Calculated properties

Calculations on the point defect Pb_Ni in V3Ni intermetallic [Pm-3n] (substitution level 1/8) with hybrid DFT (HSE06) yield a substitution energy of 2.32 eV.
With hybrid DFT (HSE06), we obtain for As substituting for Si in HfRh4Zn2Si [P4/mmm] (1 in 4) a substitution energy of 1.37 eV.
Calculations on the point defect Zr_Ca in calcium tin oxide (Ca2SnO4) [Pbam] (substitution level 1/8) with DFT (PBEsol) yield a substitution energy of 0.98 eV.
Calculations on the point defect Cu_Pd in palladium boride (Pd2B) [Pnnm] (substitution level 1/16) with DFT (r2SCAN) yield a substitution energy of 1.07 eV.
With hybrid DFT (HSE06), we obtain for the point defect Co_Pt in niobium platinum silicide (Nb2PtSi2) [C2/m] (substitution level 1/6) a substitution energy of 1.09 eV.
Calculations on Al substituting for Mg (site 2 of 4) in Ca3Mg7Ag4 [C2/m] (1 in 21) with r2SCAN+SOC (remark: doubtful: it includes the strain energy of another functional's geometry) yield a substitution energy of -0.05 eV.
Calculations on the point defect Al_Zn in barium zinc silicide (Ba2ZnSi3) [Fmmm] (substitution level 1/4) with DFT (PBEsol) yield a substitution energy of 0.23 eV.
With r2SCAN+rVV10, we obtain for the point defect Au_Ni (site 4 of 4) in nickel tin antimonide (Ni9Sn2Sb) [P4/mmm] (substitution level 1/36) (remark: doubtful: it includes the strain energy of another functional's geometry) a substitution energy of 0.90 eV.